Computed values

## CoNiPt2 (No. 10), +2.4% biaxial strain in the (001) plane
WC results
N(E) within ~0.2 eV of EF: 1.344 states/eV per atom
average vF: 2.797 10⁵ m/s
spin polarization near EF: -70.43 %
largest single-site spin moment (m_max): 1.980 Bohr magnetons

## Al2Ca2MgSe6 (No. 1)
PET-OMat-S (machine-learned potential) results
average volume per atom: 31 Å3/atom

## Ga2LiSc (No. 166)
DFT-PBEsol results
bulk modulus B: 65 GPa

## AgCa2O4Sc (No. 123)
DFT-PBEsol results
theoretical direct gap Eg,dir: 2.145 eV

## AlBP2 (R3m), +2% uniaxial strain along [0001], other dimensions held
WC results
theoretical direct gap Eg,dir: 1.475 eV

## Pd4Au (C2/m)
hybrid DFT (HSE06) results
E_f: 0.0 eV per atom

## C4LaY (No. 65)
DFT (r2SCAN) results
remark: without LO-TO splitting
highest phonon wavenumber at q = 0 (without LO–TO splitting): 1699 cm^-1

## Ba2LaO6Sb (No. 12)
DD-RSH-CAM results
theoretical bandgap: 7.2 eV

## As2BaCuNb (No. 119)
DFT (r2SCAN) results
mass per unit volume: 6.463 g/cm³
average nearest-neighbor distance: 2.722 Å
lattice parameter along the a axis: 4.061 Å
c: 13.82 Å
average distance from the Cu site to its 4 nearest neighbors: 2.537 Å

## CCsFO3Sr (No. 187)
PBEsol+D3(BJ) results
CBM effective mass: 0.51 mₑ

## C6Ca3Mg (No. 6)
DFT (r2SCAN) results
CBM effective mass: 0.81 mₑ

## Sr4SeTe2S (Cmmm)
PET-OMat-S (machine-learned potential) results
Hill shear modulus: 23.70 GPa
Young's modulus (Voigt–Reuss–Hill average): 58.44 GPa
ω_max(Γ) of the simulation cell: 168.6 cm^-1
alloy formation enthalpy from the Cmmm parent compounds Sr4SeTe3 and Sr4SeS3: 54.24 meV per atom
ν_VRH: 0.233
longitudinal acoustic velocity (polycrystalline average): 3.946 km/s